Simulation summary

Sc2Ru3Al in Cmmm | r2SCAN meta-GGA | mean density of states in a window of roughly ±0.2 eV centred on EF: 0.776 states/eV per atom
AuSb in Fm-3m, (110) surface plane, thickness t = 8.0 Å | r2SCAN meta-GGA | surface energy per unit area: 0.62 J/m²
MgScNi in P4/mmm | SevenNet-0 (machine-learned potential) (remark: doubtful: it relaxed to a cell whose proportions differ from the given one's by over 8%) | formation energy: -0.28 eV per atom
Pt8Ge in I4/mmm, (110) surface, 11.7 Å film | DFT (PBEsol) | WF: 5.63 eV
ScAgGa in P63/mmc, (11-20) surface plane, thickness t = 8.9 Å | r2SCAN meta-GGA | mean density of states in a window of roughly ±0.2 eV centred on EF: 0.675 states/eV per atom
Al2In2AsSb3 in C2 | r2SCAN+D3(BJ) (remark: doubtful: it includes the strain energy of another functional's geometry) | formation energy: -0.28 eV per atom
Co5Ni2Ga in Amm2, Cd dopant on a Ga site, 1-in-4 replacement | r2SCAN meta-GGA | mean density of states in a window of roughly ±0.4 eV centred on EF: 0.799 states/eV per atom | spin polarization near the Fermi level: -61.44 % | net magnetic moment of the simulation cell (spin only): 39.52 μ_B | maximum site-projected spin moment: 1.979 μ_B
BaMoF6 in R-3m, (11-20) surface, 3.7 Å film | r2SCAN meta-GGA | surface energy per unit area: 0.22 J/m²
Ta2Nb3Ru in Cmmm | BEEF-vdW (remark: doubtful: it includes the strain energy of another functional's geometry) | formation energy: -0.15 eV per atom
Pd3NiCu2 in P4/mmm, (110) surface plane, thickness t = 6.2 Å | r2SCAN meta-GGA | mean density of states in a window of roughly ±0.2 eV centred on EF: 0.580 states/eV per atom | spin polarization near the Fermi level: -49.27 % | maximum site-projected spin moment: 1.183 μ_B
ordered Mg0.5Zn2.5Hf2 in P4/mmm, (110) surface plane, thickness t = 9.1 Å | HSE06 hybrid DFT | WF: 4.17 eV
Ti4ZnInO2 in P-6m2, neutral antisite Zn on the Ti sublattice (site 2 of 2), 32-atom simulation cell | HSE06 hybrid DFT | mean density of states in a window of roughly ±0.4 eV centred on EF: 0.445 states/eV per atom
RbCl2F in P4/mmm, (110) surface, 16.8 Å film | DFT (PBEsol) | surface energy per unit area: 0.08 J/m²
Ga2B5N6As in Cm, neutral B vacancy (site 3 of 5), 42-atom simulation cell | r2SCAN+D4 | calculated largest gap near EF: 0.299 eV | calculated gap between the highest occupied and lowest unoccupied levels: 0.000 eV
Ti2VO6 in Pnnm | HSE06 hybrid DFT | formation energy: -2.96 eV per atom
RuB2, (110) film, about 7 Å thick, with C for the outermost B | rMGGAC | WF: 5.37 eV